Calculated properties

Task: estimate the BLYP result for MnPd4Pt [C2/m, monoclinic] (remark: not the ground state).
Answer: net magnetization 0.80 μ_B/atom

Task: estimate the PBEsol result for neutral antisite Se on the S sublattice (next to 4 Cd) in MgCd3S2Se2 [Amm2, orthorhombic] (32-atom cell, from the pure elements).
Answer: defect formation enthalpy ΔHf 0.18 eV

Q: What does vdW-DF-C09 give for the (101) facet of W3RuIr2 [P4/mmm, tetragonal] (10.7 Å film)?
A: The WF is 4.27 eV.

Task: estimate the LDA result for Sc2SbSe [Pmmn, orthorhombic].
Answer: mean density of states in a window of roughly ±0.2 eV centred on EF 0.505 states/eV per atom